Calculations on one vanadium atom on a suspended hexagonal BN single layer containing a double vacancy with HSE06+rVV10 on r²SCAN+rVV10 geometries (remark: not checked against measurements; leaving the opening costs more) yield a through-plane migration barrier across the sheet from the landing site of 0.65 eV.

With scalar-relativistic CCSD(T), we obtain for an isolated pair of neutral Fe atoms (lowest electronic state found, relative to the separate atoms) (remark: not checked against measurements) a two-body interaction energy at 1.2 Å separation of 18.56 eV, a two-body interaction energy at 1.3 Å separation of 10.63 eV, a two-body interaction energy at 1.4 Å separation of 6.620 eV and a two-body interaction energy at 1.5 Å separation of 3.845 eV.

Calculations on gaseous Nb(NtBu)Cl (name: (tert-butylimido)chloroniobium) with r²SCAN-D4//ωB97X-D3(BJ) (remark: the singlet is spin-contaminated, so the true gap is probably about twice this) yield a relative electronic energy of the singlet (triplet = 0) of 0.22 eV.

Calculations on H on O's site in rutile TiO2 (P42/mnm) with r²SCAN with HSE06 band edges + a polaron self-interaction correction (remark: the host's gap is unsure; this method missed its lab check) yield a transition level ε(1+/0) measured from the VBM of 3.20 eV and a donor ionization energy (1+/0) of 0.18 eV. As measured, TiO2 (phase not stated) has a defect level below the conduction band of 20 meV (for H, shallow donor).